Computed values

Ni in an interstitial position (Ni_i) in ordered In0.25Al0.75P (No. 215) (ordered structure, atoms exchanged with the bulk elements) was studied in HSE06 hybrid DFT (remark: a lower state may be missing; a hybrid suits this metal reservoir poorly; not checked against measurements), where its formation energy for EF in the middle of the band gap equals 0.82 eV, its equilibrium charge state for a mid-gap Fermi level equals 0.00 e, its defect formation energy ΔHD,q (q = +2, EF = EV) equals -0.38 eV, its defect formation energy ΔHD,q (q = +1, EF = EV) equals -0.36 eV and its defect formation energy ΔHD,q (q = 0, EF = EV) equals 0.82 eV.
Within HSE06 hybrid DFT, a near-interface O vacancy with 2 N substituted for 2 O beside it, for amorphous Al2O3 on amorphous InGaZnO4 (distance from interface 1 into the amorphous Al2O3: 5.1 Å) (remark: one site in one model; the defect moves or rebonds away from this site; includes a wider rearrangement of the stack; an unsure charge correction; this method missed its lab check) is found to have an ε(+5/+3) − E_VBM, a-InGaZnO4 of 1.54 eV.
C in an interstitial position (C_i) in monoclinic Ga2O3 (+4 charge state, 1 × 10²⁰ defects per cm³, excluding phonon scattering by free carriers) was studied in HSE06 (partly with r2SCAN force constants) + T-matrix and Boltzmann transport (remark: the same calculation in r2SCAN missed its lab check on dopants that give free carriers; the defect's scattering is probably a little low; rough, as a distortion around the defect is nearly unstable), where its average inverse relaxation time for phonon-defect scattering at 1.5 THz (force-constant change ΔK only) equals 78 ns⁻¹, its average inverse relaxation time for phonon-defect scattering at 2 THz (force-constant change ΔK only) equals 150 ns⁻¹, its average inverse relaxation time for phonon-defect scattering at 3 THz (force-constant change ΔK only) equals 250 ns⁻¹, its average inverse relaxation time for phonon-defect scattering at 4 THz (force-constant change ΔK only) equals 210 ns⁻¹ and its average inverse relaxation time for phonon-defect scattering at 6 THz (force-constant change ΔK only) equals 220 ns⁻¹.
Within rev-vdW-DF2//r2SCAN+rVV10, partially Cl-substituted Ge(100)-(2×1):H (one H per dimer atom, 6.3 H nm⁻² exchanged for Cl) (simulation cell with a 1.28 nm² cross-section parallel to the surface) (remark: r2SCAN+rVV10 missed its lab check on level shifts) is found to have a vacuum potential energy step change from the unmodified surface, relative to the deep-slab potential of 1.48 eV.
Within r2SCAN meta-GGA, an In atom (bonded to 6 O; to 5 O without the defect; 3.59 Å from the defect) at an O vacancy holding one H (charge +1; as H on metal; the missing O was bonded to 4 In; nearest metals In at 1.9 Å, In at 2.3 Å, In at 2.6 Å, In at 2.8 Å and In at 3.3 Å) in amorphous In-Ga mixed oxide with a molar In-to-Ga ratio of 3:1 (remark: such values missed their lab check, which had only other elements; a learned potential made the glass) is found to have an indium-115 quadrupolar coupling C_Q of 237 MHz and a ηQ of 0.36.
SiMe3(NMe2) adsorbed on bare tetragonal SrTiO3(001), SrO-ended (not dissociated, surface concentration 0.83E14 cm-2) was studied in ωB97M-V//r2SCAN+rVV10 (remark: not checked against measurements; the real surface's reconstruction is left out), where its ΔE_ads (negative means binding) equals -1.09 eV.
A C atom (in C2H4Al; bonded to 2 H, C and Al; one of 2 alike) of the adsorbed product of the step O-AlEt2* → O-Al(CH2CH2)* + C2H6 (earlier: AlEt3 monomer binds at O-H and loses Et as C2H6) on α-cristobalite SiO2(101) slab with single (Q3) silanols at a coverage of 4.9 nm⁻² (at a coverage of 0.61/nm²) was studied in HSE06 ΔSCF on r2SCAN+rVV10 geometries (remark: its lab check passed, but had no case like this; the product may have lower forms), where its C 1s BE (vs. E_vac of the adsorbate-free surface, one-point calibration to experiment) equals 288.45 eV.
Within DD-PBE0, interstitial O in amorphous In-Ga-Zn oxide (In:Ga:Zn = 3:2:1) (at a site where it rests at charge 0 as a peroxide ion, with O bonded to In at 2.11 Å, In at 2.34 Å, In at 2.56 Å, and O bonded to In at 2.17 Å, In at 2.26 Å, In at 2.31 Å, Fermi level at the conduction band minimum, against ½O2) (remark: a learned potential made the glass; not checked against measurements, and a related check on crystals missed; a single hole may be bound too weakly; one site in one model; includes a lasting rearrangement of the glass) is found to have an E_f (q = -1) of 0.04 eV.
the P21/c monoclinic phase of HfO2 with Sr dopants on 6.25% of cation sites and W co-dopants on 6.25% (stress-free, Hf28Sr2W2O64 SQS supercell, one configuration) was studied in r2SCAN meta-GGA, where its εr^S (static, mean) equals 20.0, its lowest principal static κ at fixed strain equals 16.2, its intermediate principal value of the clamped static dielectric tensor equals 21.1 and its ε_max^S (static, largest principal value) equals 22.9.
One H2O molecule in amorphous Si30B8O72 (borosilicate glass, 4 B : 15 Si) (at one cell's bottleneck, in a ring of 6 Si, 2 B and 8 O atoms, centred 2.18 Å from the nearest atom of the undisturbed glass, closest contact H to O 1.62 Å) was studied in r2SCAN+rVV10 (remark: the glass is a bond-switching model), where its hop length equals 2.9 Å, its largest net atomic displacement in the glass network on barrier crossing equals 0.5 Å, its saddle-point energy of that single hop relative to its higher-energy endpoint (lower-precision settings) equals 0.13 eV and its activation energy for that single hop out of the deeper well (coarser computational settings) equals 0.85 eV.
Within DD-r2SCAN, the Mg-Mg pair (Mg_Si–Mg_Si) in 4H-SiC (hexagonal and quasi-cubic Si sites, net spin 3 μB at charge -1 and 2 μB at charge -2, metastable configuration at charge -2) (remark: the spin is unsure; the pair isn't bound at some charges; such values missed their lab check) is found to have a vertical photoluminescence energy for electron capture at charge -1 of 1.81 eV, a vertical optical ionization energy, electron to the conduction band, initial charge state -2 of 2.60 eV, a vertical luminescence energy for valence-band hole capture, initial defect charge -2 of 0.90 eV and an optical ionization energy (vertical) for hole detrapping from charge -1 of 1.70 eV.
Within PBEsol (partly with r2SCAN force constants) + T-matrix, Ni on Al's site in wurtzite AlN (P63mc) (charge -1, 2 unpaired electrons) (remark: not checked against measurements; the defect's scattering is probably a little low; a charged defect's resonance can depend on the cell's size; leaves out scattering by the defect's spin or reorientation; from a small supercell, whose images affect the defect strongly; sensitive to a small gap between the defect's levels) is found to have a f_res,min from the phonon scattering phase shifts, sharp or broad resonance of 3.6 THz.